Calculated properties

Q: What does harmonic transition-state theory on RPBE//rev-vdW-DF2 give for the reaction Ti(CH3CH(CH3)O)(CH3C(CH3)O)* → Ti(CH3CH(CH3)O)* + CH3C(CH3)O* on Al-terminated γ-TiAl(110) (remark: may include the slab's own magnetism)?
A: The 200 °C forward rate constant, log10(k/s⁻¹) is -5.9, the 300 °C forward rate constant, log10(k/s⁻¹) is -2.6 and the 400 °C forward rate constant, log10(k/s⁻¹) is -0.3.

Task: estimate the harmonic transition-state theory on optB88-vdW//rev-vdW-DF2 result for loss of the CH3N(CH3)CH2C(CH3)O ligand from Cu(CH3N(CH3)CH2C(CH3)O)* to the Cu(111) surface, leaving Cu* (remark: the same calculation in rev-vdW-DF2 missed its lab check on barriers; DFT didn't follow the whole path).
Answer: 200 °C forward rate constant, log10(k/s⁻¹) 5.8, 300 °C forward rate constant, log10(k/s⁻¹) 7.1, 400 °C forward rate constant, log10(k/s⁻¹) 8.0 and base-10 logarithm of the per-site reverse rate constant in s⁻¹ at 300 °C and unit coverages 12.3